First-principles data

| formula | space group | system | functional | remark | result |
|---|---|---|---|---|---|
| C2 dissociation (C2* → 2 C*) on the Si termination of Mo5Si3(110) | - | - | harmonic transition-state theory on optB88-vdW//rev-vdW-DF2 | the same calculation in rev-vdW-DF2 missed its lab check on barriers | base-10 logarithm of the forward reaction rate constant in s⁻¹ at 200 °C -5.2; base-10 logarithm of the forward reaction rate constant in s⁻¹ at 300 °C -2.1; base-10 logarithm of the forward reaction rate constant in s⁻¹ at 400 °C 0.1; log10 kb (s⁻¹ per site, unit coverages) at 300 °C -1.6 |
| a-InGaZnO4 | - | O atom (neighbours Ga at 2.01 Å (which has 5 O), Ga at 2.02 Å (6 O), In at 2.15 Å (6 O), Zn at 2.18 Å (4 O); 2.83 Å from the defect) at an O vacancy holding one H (charge 0; as H on metal; the missing O was bonded to 1 In, 1 Ga and 1 Zn; nearest metals Ga at 1.9 Å, Zn at 1.9 Å, In at 2.5 Å, Ga at 2.6 Å and In at 2.9 Å) | LAK on r2SCAN geometries | a learned potential made the glass; it may ionize in a larger cell; this form is never the stable one in HSE06 | Ns↑ − Ns↓ in the atom's PAW sphere 0.007 electrons; spin-up minus spin-down p occupancy of the atom's PAW sphere 0.054 electrons |
| atomic Zr adsorbed on Al-terminated D023-ZrAl3(110) | - | - | optB88-vdW//rev-vdW-DF2 | the same calculation in rev-vdW-DF2 missed its lab check | E_form relative to bulk Zr 0.56 eV |
| pristine Ir(111) | - | ordered monolayer of the carboxylic acid C8H8O2 (R-COOH → RCOO* + ½ H2, R = benzyl) | BEEF-vdW on rev-vdW-DF2 geometries | not checked against measurements; a thicker slab probably binds a little more strongly; a small difference, which magnifies errors | ΔE_rxn per additional molecule for a coverage change from 3.93 to 4.49 nm⁻² (exothermic if negative) 1.8 eV; ΔE_rxn per additional molecule for a coverage change from 4.49 to 5.24 nm⁻² (exothermic if negative) 0.8 eV |
| OH-terminated α-cristobalite SiO2(101) with 4.9 OH nm⁻² as single silanols | - | reaction O-Ta(NMe2)4* → O-TaH(NMe2)3* + MeN=CH2 (β-hydride elimination; following O-H* + Ta(NMe2)5 → O-Ta(NMe2)4* + HNMe2; the grafted Ta is bonded to one O of the surface), 1.63 nm² cell | r2SCAN+rVV10 | - | highest occupied level of the slab relative to the vacuum level before the reaction -5.08 eV; lowest unoccupied orbital energy of the unreacted slab on the vacuum scale -1.26 eV; highest occupied level of the slab relative to the vacuum level after the reaction and removal of any gaseous product -5.23 eV; lowest unoccupied eigenvalue of the final-state slab (E_vac = 0, any gas-phase product removed) -1.33 eV |
| zirconium carbide | #225 | in tension along [111], other stresses relaxed | RPBE | not checked against measurements; in r2SCAN an instability sets in before the peak | engineering strain corresponding to the ideal tensile strength 35 % |
| Zn on Hf's site near the interface of amorphous HfO2 on amorphous InGa3Zn2O8 | - | 1.3 Å into the amorphous HfO2 from interface 2, at a site bonded to 6 O | HSE06 | one site in one model; this method missed its lab check | isotropic HFCC (17O) of the atom with the largest spin population, charge state -1 -44.7 MHz |
| otherwise unpassivated AlSb(110) surface | - | reaction AsH3(g) + CH3* → AsH2* + CH4(g) (exchange with a surface group; the molecule's H atom bonds to the surface group's C atom, and the rest of the molecule stays on the surface) at a surface Al atom, a neighbouring Sb bears H, 1.61 nm² cell | rev-vdW-DF2//r2SCAN+rVV10 | not checked against measurements | forward reaction barrier from the adsorbed state 0.97 eV; ETS − E(separated reactants) 0.26 eV; activation energy of the reverse reaction starting from the adsorbed products 1.21 eV |
| a-In2O3 | - | In atom (bonded to 5 O at 2.08 to 2.20 Å), defect-free, quenched sample 6 | HSE06 on r2SCAN geometries | such values missed their lab check, which had only other elements; a learned potential made the glass | ¹¹⁵In C_Q 275 MHz |
| wurtzite AlN with Mg on 8.33% of the cation sites and Ti on 8.33% of the cation sites | - | (0001) film at +2% biaxial strain, one quasi-random Al40Mg4Ti4N48 cell, uniform polarization reversal through the layered hexagonal structure | r2SCAN | the same calculation in r2SCAN+rVV10 missed its lab check; real films switch at far lower fields | homogeneous-switching coercive field from the path's steepest slope, forward 21.3 MV/cm; theoretical intrinsic coercivity from the steepest slope of the polarization-reversal path, backward 20.2 MV/cm |
| Mg_Ti in a-Ti35Al15N50 | - | mean over sites | RPBE on r2SCAN geometries | not checked against measurements; a learned potential made the glass | energy of substitution with Mg and Ti chemical potentials taken from the bulk elements 1.02 eV |
| MoCl5 adsorbed on chlorinated rutile TiO2(110) with 2.6 terminal and 2.6 bridging Cl per nm² | - | coverage 0.87 per nm², intact | RPBE-D3//r2SCAN+rVV10 | not checked against measurements; depends on the slab's thickness | adsorption energy, negative when adsorption is favourable -0.77 eV |
| α-quartz germanium dioxide | - | Al–F complex (Al_Ge–F_O), charge -1, spin 1/2, about C1 symmetry, nucleus: O with 2 Ge at 1.72 to 1.79 Å, 1.79 Å from the atom with the most spin | r2SCAN on HSE06 geometries | this charge is never the stable one | e²qQ/h for ¹⁷O -7.71 MHz; N↑ − N↓ in the atom's Voronoi cell 0.065 electrons |
| pristine Ag(111) | - | ordered monolayer of the carboxylic acid C12H22O2 (R-COOH → RCOO* + ½ H2, R = undec-10-enyl), 4.63 molecules per nm², 1 per cell | r2SCAN+rVV10 on rev-vdW-DF2 geometries | not checked against measurements | energy change per molecule on reaction of the gas with the uncoated surface (negative if energy is released) -1.27 eV; work function of the unfunctionalized surface 4.53 eV |
| wet-etch step in which aqueous OH⁻ and N(CH3)4⁺ together break the Si-Ge bond of the SiGe model SiH(GeH3)(OH)-GeH3 | - | 3 further explicit waters, etchant at 1 mol/L, its parts already together, associative path | LC-ωPBE-D3(BJ)/SMD//B3LYP-D4 | this method missed its lab check; ωB97M-V's barriers for Ge and SiGe are far above those from measured etch rates | Gibbs energy of activation at 25 °C taken as the largest increase from the reactants or any preceding minimum 64.3 kJ/mol; log10 of the per-bond transition state theory rate in s⁻¹ at 25 °C with 1 M preformed etchant complex 1.5 |
| V_O+NH near the interface of amorphous HfO2 on amorphous Al2O3 | - | 0.1 Å into the amorphous Al2O3 from interface 1 | HSE06 | one site in one model; the passivant doesn't stay bonded at the defect | spin-only total magnetic moment of the supercell, charge state +5 1 Bohr magnetons; largest atomic Hirshfeld spin population, on N, charge state +5 0.56 Bohr magnetons |
| the reaction CHCNH* → CHCN* + H* on Co/Si-terminated CoSi2(110) | - | - | rev-vdW-DF2 | this method missed its lab check | activation barrier relative to the adsorbed reactant 0.92 eV |
| zinc-blende GaP | F-43m | Hf on Ga's site, charge +1, atom: P with 4 Ga at 2.36 Å, 4.5 Å from the defect | r2SCAN | - | QTAIM atomic charge of P in the ground state -0.80 e; change in P Bader charge relative to the perfect crystal 0.00 e |
| diamond (carbon) | - | Mg–Sn complex (Mg_C–Sn_C), charge -1, spin 1/2, about C1 symmetry, nucleus: C with 3 C at 1.43 to 1.55 Å and 1 Mg at 1.82 Å, with the most spin | HSE06 | - | ¹³C hyperfine A-tensor eigenvalue closest to zero 116 MHz; ¹³C hyperfine principal value A2 (intermediate in magnitude) 116 MHz; largest-magnitude principal value of the ¹³C hyperfine tensor 261 MHz; core contribution to A_iso(¹³C) -57.6 MHz |
| molybdenum monocarbide | #187 | vanadium diffusion via vacancies, on Mo's site, paired with a vacancy of Mo | RPBE on r2SCAN geometries | the same calculation in r2SCAN missed its lab check | activation energy for diffusion with a frozen-in vacancy concentration 2.69 eV |
| hydroxylated monoclinic HfO2(001), with 7.6 bridging OH per nm² | - | band of the O-H stretch of hydrogen-bonded OH bonded to two Hf (the lower in wavenumber of 2 such; one mode per cell) at the reacting site after the step O-H* + MoO2Cl2 → O-MoO2Cl* + HCl, 1.1 nm² cell | rev-vdW-DF2 | the product may have lower forms | avg. bond length (stretching bonds) 1.019 angstrom |
| the reactant complex of the gas-phase insertion TaH3Cp2 + SiHCl → TaH2(SiH2Cl)Cp2 | - | singlet | PW6B95-D3(BJ)//ωB97X-D3(BJ) | not checked against measurements | enthalpy relative to the separated reactants at 298 K -110.5 kJ/mol |
| bare Mo(110) surface | - | band of the symmetric C-H stretch of CH3 bonded to Si (one mode per cell) at the reacting site after the step SiMe3(NMe2) → SiMe3* + NMe2*, 1.1 nm² cell | PBEsol | such values missed their lab check in r2SCAN+rVV10; the product may have lower forms | harmonic frequency 2924 cm^-1 |
| Si-Ge bond oxidation by H2O2 + HF in water (SiGe, cluster model SiH2(OH)-GeH3) | - | 3 further explicit waters, etchant at 1 mol/L, its parts already together, multistep oxidation | ωB97M-V/SMD//B3LYP-D4 | this method missed its lab check | G(reactant complex) − G(separated reactants) at 25 °C 19.2 kJ/mol; Gibbs energy change at 25 °C on going from the separated reactants to transition state 1 (Si-O formation accompanied by 5 H transfers) 62.0 kJ/mol; Gibbs energy of the addition intermediate at 25 °C measured from the isolated reactants 30.7 kJ/mol; Gibbs free energy of TS2 relative to separated reactants (Ge–O formation, Si–Ge cleavage, O–O cleavage and 3 H transfers, 25 °C) 89.0 kJ/mol; ΔG(separated reactants → product complex) at 25 °C -450.6 kJ/mol |